V_O + S near the interface of a-HfO2 on a-In3GaZn2O8, 0.1 Å into the a-HfO2 from interface 1 by DFT (r2SCAN) (remark: one site in one model; one charge is only metastable; the glass itself may hold the carrier; includes a wider rearrangement of the stack; the same calculation in HSE06 missed its lab check) -> transition level above valence band of amorphous In3GaZn2O8 (+2/+1) 1.23 eV
hydrogen interstitial close to the amorphous Al2O3/amorphous In3GaZn2O8 interface, z = 2.8 Å into a-In3GaZn2O8 (z = 0 at interface 1), nearest bonded atoms 1 O at q = +1, 1 In and 1 Zn at q = -1 by hybrid DFT (HSE06) (remark: one site in one model; one charge is only metastable; its depth differs with its charge; this method missed its lab check) -> transition level above valence band of amorphous In3GaZn2O8 (+1/0) 5.01 eV, transition level below conduction band of amorphous In3GaZn2O8 (+1/0) -2.75 eV, transition level above valence band of amorphous Al2O3 (+1/0) 4.86 eV, transition level below conduction band of amorphous Al2O3 (+1/0) 0.58 eV